First-principles data

With PBEsol, we obtain for orthorhombic Cr2BaO5 [Pmmn, orthorhombic] (+1.5% uniaxial strain along [001]) an energy difference ΔE with respect to the unstrained lattice of 0.365 meV atom⁻¹ and a uniaxial tensile stress (negative in compression) of 0.587 GPa.

With PET-OMat-S (machine-learned potential), we obtain for rhombohedral Ru4Ti3Mg [R-3m, rhombohedral] (+1% biaxial strain in the (0001) plane) an energy difference ΔE with respect to the unstrained lattice of 2.472 meV atom⁻¹ and a direction-averaged in-plane stress σip (positive for tension) of 2.652 GPa.

With PBEsol, we obtain for Al2InAs3 [Cmc21] (+1.5% uniaxial strain along [001], other dimensions held) an energy difference ΔE with respect to the unstrained lattice of 2.154 meV atom⁻¹ and a uniaxial tensile stress (negative in compression) of 1.974 GPa.

With PET-OMat-S (machine-learned potential), we obtain for BeCdHgSe3 [P3m1] (+0.5% biaxial strain in the (0001) plane) an energy difference ΔE with respect to the unstrained lattice of 0.312 meV atom⁻¹ and a direction-averaged in-plane stress σip (positive for tension) of 0.384 GPa.

Calculations on monoclinic Zr2Hf2S5Se3 [Pm, monoclinic] (+1.5% shear strain between [100] and [010]) with PET-OMAD-S+D3(BJ) (machine-learned potential) yield an energy difference ΔE with respect to the unstrained lattice of 0.724 meV atom⁻¹ and a shear stress σs of 0.745 GPa.

With r2SCAN+rVV10, we obtain for tetragonal Zr4N2O5 [I4cm, tetragonal] (-2% biaxial strain in the (110) plane) an energy difference ΔE with respect to the unstrained lattice of 12.59 meV atom⁻¹ and a direction-averaged in-plane stress σip (positive for tension) of -8.668 GPa.

Calculations on tetragonal ZnTl2F4 [I4/mmm, tetragonal] (-2% biaxial strain in the (001) plane) with PET-MAD-S 1.6 (machine-learned potential) yield an energy difference ΔE with respect to the unstrained lattice of 3.599 meV atom⁻¹ and a direction-averaged in-plane stress σip (positive for tension) of -1.801 GPa.

With EAM (force field), we obtain for tetragonal CuPtCo5 [I4mm, tetragonal] (+1.5% shear strain between [110] and [001]) an energy difference ΔE with respect to the unstrained lattice of 0.790 meV atom⁻¹ and a shear stress σs of 1.440 GPa.

With PBEsol, we obtain for tetragonal PtS [P42/mmc, tetragonal] (+0.75% biaxial strain in the (001) plane) an energy difference ΔE with respect to the unstrained lattice of 0.784 meV atom⁻¹ and a direction-averaged in-plane stress σip (positive for tension) of 1.217 GPa.

With r2SCAN, we obtain for orthorhombic BiBa2KO5 [Immm, orthorhombic] (-1.5% biaxial strain in the (010) plane, other dimensions held) an energy difference ΔE with respect to the unstrained lattice of 5.696 meV atom⁻¹ and a direction-averaged in-plane stress σip (positive for tension) of -3.352 GPa.

Calculations on monoclinic Ta2Lu3Y3O14 [C2, monoclinic] (+1.2% shear strain between [010] and [001]) with MACE-MPA-0 (machine-learned potential) yield an energy difference ΔE with respect to the unstrained lattice of 0.576 meV atom⁻¹ and a shear stress σs of 1.158 GPa.

Calculations on trigonal Cu2Ni3Co [P3m1, trigonal] (-1.2% uniaxial strain along [11-20]) with PET-OMat-S (machine-learned potential) yield an energy difference ΔE with respect to the unstrained lattice of 1.221 meV atom⁻¹ and a uniaxial tensile stress (negative in compression) of -2.985 GPa.

Calculations on cubic Li3SeH [Pm-3m, cubic] (+1% biaxial strain in the (111) plane, other dimensions held) with PET-OMat-S+D3(BJ) (machine-learned potential) yield an energy difference ΔE with respect to the unstrained lattice of 0.821 meV atom⁻¹ and a direction-averaged in-plane stress σip (positive for tension) of 1.146 GPa.

Calculations on orthorhombic Zn3Mg2O5 [Imm2, orthorhombic] (-3% biaxial strain in the (001) plane) with rigid-ion Morse (force field) yield an energy difference ΔE with respect to the unstrained lattice of 5.742 meV atom⁻¹ and a direction-averaged in-plane stress σip (positive for tension) of -2.772 GPa.

With PET-MAD-S 1.6 (machine-learned potential), we obtain for tetragonal SiS2 (+3.6% shear strain between [110] and [001]) an energy difference ΔE with respect to the unstrained lattice of 3.227 meV atom⁻¹ and a shear stress σs of 1.278 GPa.

With r2SCAN, we obtain for GaAlSe2 [I4/mcm] (+1% biaxial strain in the (001) plane) an energy difference ΔE with respect to the unstrained lattice of 0.666 meV atom⁻¹ and a direction-averaged in-plane stress σip (positive for tension) of 0.606 GPa.

With PBEsol, we obtain for Pb2SnS3 [Pmmn] (-1% biaxial strain in the (001) plane) an energy difference ΔE with respect to the unstrained lattice of 2.698 meV atom⁻¹ and a direction-averaged in-plane stress σip (positive for tension) of -1.709 GPa.

With MACE-MPA-0 (machine-learned potential), we obtain for orthorhombic CoFe3 [Immm, orthorhombic] (+4.5% biaxial strain in the (010) plane) an energy difference ΔE with respect to the unstrained lattice of 52.18 meV atom⁻¹ and a direction-averaged in-plane stress σip (positive for tension) of 14.14 GPa.

Calculations on monoclinic TiAlLaO5 [C2/c, monoclinic] (-3% biaxial strain in the (001) plane) with PET-MAD-S 1.6 (machine-learned potential) yield an energy difference ΔE with respect to the unstrained lattice of 19.42 meV atom⁻¹ and a direction-averaged in-plane stress σip (positive for tension) of -8.552 GPa.

With MACE-MPA-0 (machine-learned potential), we obtain for tetragonal PuSe2 [P4/nmm, tetragonal] (+1% biaxial strain in the (001) plane) an energy difference ΔE with respect to the unstrained lattice of 2.110 meV atom⁻¹ and a direction-averaged in-plane stress σip (positive for tension) of 1.434 GPa.

With r2SCAN, we obtain for beta-TaLi3O4 [C2/c, monoclinic] (-3% uniaxial strain along [100], other dimensions held) an energy difference ΔE with respect to the unstrained lattice of 4.838 meV atom⁻¹ and a uniaxial tensile stress (negative in compression) of -5.331 GPa.

With PET-OMat-S (machine-learned potential), we obtain for orthorhombic CSi5 [C222, orthorhombic] (+4.5% biaxial strain in the (010) plane, other dimensions held) an energy difference ΔE with respect to the unstrained lattice of 47.13 meV atom⁻¹ and a direction-averaged in-plane stress σip (positive for tension) of 9.331 GPa.

Calculations on trigonal Ga6TeSe2S3 [P3m1, trigonal] (+1% uniaxial strain along [1-100]) with r2SCAN+D3(BJ) yield an energy difference ΔE with respect to the unstrained lattice of 0.653 meV atom⁻¹ and a uniaxial tensile stress (negative in compression) of 1.016 GPa.

With PBEsol, we obtain for rhombohedral In3ScS6 [R-3, rhombohedral] (+1% biaxial strain in the (10-10) plane, other dimensions held) an energy difference ΔE with respect to the unstrained lattice of 2.200 meV atom⁻¹ and a direction-averaged in-plane stress σip (positive for tension) of 1.702 GPa.

Calculations on monoclinic AgLi2AsSeS3 [Cm, monoclinic] (+2.4% biaxial strain in the (100) plane, other dimensions held) with r2SCAN yield an energy difference ΔE with respect to the unstrained lattice of 6.374 meV atom⁻¹ and a direction-averaged in-plane stress σip (positive for tension) of 1.958 GPa.

Calculations on tetragonal Ga3NAs2 [I-4m2, tetragonal] (-0.8% biaxial strain in the (001) plane) with r2SCAN yield an energy difference ΔE with respect to the unstrained lattice of 1.165 meV atom⁻¹ and a direction-averaged in-plane stress σip (positive for tension) of -1.293 GPa.

Calculations on monoclinic NbTaO5 [Pm, monoclinic] (+1.6% biaxial strain in the (001) plane) with PET-OMat-S (machine-learned potential) yield an energy difference ΔE with respect to the unstrained lattice of 9.514 meV atom⁻¹ and a direction-averaged in-plane stress σip (positive for tension) of 6.676 GPa.

Calculations on hexagonal CdHf3C2 [P63/mmc, hexagonal] (+2.4% biaxial strain in the (11-20) plane, other dimensions held) with PET-OMAD-S (machine-learned potential) yield an energy difference ΔE with respect to the unstrained lattice of 16.16 meV atom⁻¹ and a direction-averaged in-plane stress σip (positive for tension) of 6.533 GPa.

With PET-OMat-S+D3(BJ) (machine-learned potential), we obtain for monoclinic MnCa2SbO6 [C2/m, monoclinic] (+2.4% shear strain between [001] and [010]) (remark: not the ground state) an energy difference ΔE with respect to the unstrained lattice of 1.625 meV atom⁻¹ and a shear stress σs of 1.782 GPa.

Calculations on In2GaAlSb4 [Amm2] (+1% biaxial strain in the (001) plane) with r2SCAN yield an energy difference ΔE with respect to the unstrained lattice of 1.452 meV atom⁻¹ and a direction-averaged in-plane stress σip (positive for tension) of 0.726 GPa.

With PET-OMAD-S (machine-learned potential), we obtain for orthorhombic IrBaO2 [Cmcm, orthorhombic] (+2% biaxial strain in the (010) plane, other dimensions held) an energy difference ΔE with respect to the unstrained lattice of 7.469 meV atom⁻¹ and a direction-averaged in-plane stress σip (positive for tension) of 3.306 GPa.

Calculations on tetragonal Ag4Sr [I4/mmm, tetragonal] (+0.8% biaxial strain in the (100) plane) with PET-MAD-S 1.6 (machine-learned potential) yield an energy difference ΔE with respect to the unstrained lattice of 0.474 meV atom⁻¹ and a direction-averaged in-plane stress σip (positive for tension) of 0.383 GPa.